Simulation summary

O vacancy near an interface of the HfO2/SiO2/Si(001) stack, 0.3 Å into the Si from interface 1, the upper (001) face of Si against SiO2, total charge 0, reaction: Si-Si + HF → Si-F + H-Si
functional: r²SCAN + transition-state theory with a kT/h prefactor
remark: one path at one site in one model; not checked against measurements
base-10 logarithm of the zero-point-corrected forward rate in s⁻¹ at 125 °C: 0.0
base-10 logarithm of the zero-point-corrected forward rate in s⁻¹ at 400 °C: 5.5
decadic logarithm of the ZPVE-corrected rate constant of the reverse reaction in s⁻¹ at 125 °C: -7.3
decadic logarithm of the ZPVE-corrected rate constant of the reverse reaction in s⁻¹ at 400 °C: 1.2

regular Si–O bond near the a-SiO2/a-InGaZnO4 interface (model 2), 2.1 Å into the amorphous SiO2 from interface 1, total charge 0, reaction: Si-O + HF → Si-F + H-O
functional: HISS + transition-state theory with a kT/h prefactor
remark: one path at one site in one model; may include a change elsewhere in the stack; not checked against measurements
base-10 logarithm of the zero-point-corrected forward rate in s⁻¹ at 125 °C: -11.6
base-10 logarithm of the zero-point-corrected forward rate in s⁻¹ at 400 °C: -1.4
decadic logarithm of the ZPVE-corrected rate constant of the reverse reaction in s⁻¹ at 125 °C: 3.2
decadic logarithm of the ZPVE-corrected rate constant of the reverse reaction in s⁻¹ at 400 °C: 7.4